Calculated properties

r²SCAN+SOC gives neutral Sb on the Ga site (site 2 of 2) in In₂Ga₃As₄Sb [I4̄m2] (30-atom supercell, referenced to the pure elements) (remark: doubtful: it includes the strain energy of another functional's geometry) a formation energy of 2.42 eV.
PBEsol predicts that the YTaAl (100) surface [P4/nmm] (film 4.1 angstroms in thickness) has a surface energy σ of 1.67 J m-2.
HISS predicts that the (100) surface of Fe4Pt4Ni [I4/mmm] (4.0 Å film) has a calculated VBM–CBM gap of 0.00 eV.
LDA gives ordered In₀.₂₅Al₀.₇₅P [Cm] a calculated largest energy gap near the Fermi level of 1.599 eV and a calculated occupied-unoccupied gap of 1.599 eV.